r2SCAN gives Mg<sub>2</sub>CdZnS<sub>4</sub> (R3m, #160) a min. optical phonon freq. at Γ (imag. as negative) of 69.25 1/cm, a lattice thermal conductivity (κ<sub>xx</sub> + κ<sub>yy</sub> + κ<sub>zz</sub>)/3 at 300 K of 1.397 W/m·K, a κ<sub>L</sub> (⊥ c, 300 K) of 1.520 W/m·K and an isotopically pure lattice thermal conductivity κ<sub>pure</sub> at 300 K, averaged over x, y and z of 1.402 W/m·K.
HSE06 gives AgTi<sub>4</sub> (I4/mmm, #139) (strained +1.5% in shear between [100] and [001]) (remark: without LO-TO splitting) a top zone-centre optical mode of 272 1/cm.